First-principles data

[r2SCAN] NiPd6Sb2 [R-3m, no. 166]: volume = 16.4 Å³ per atom
[r2SCAN] CaNi6Al12 [R-3m, no. 166]: unscreened plasma energy of free electrons = 1.81 eV, least unscreened plasma energy over polarisations = 1.71 eV, lowest plasmon = 16.48 eV, plasmonic quality −ε1/ε2 at 633 nm = 0.02, sunlight absorbed by an opaque piece = 39 %, daylight through a 10 nm film = 16 %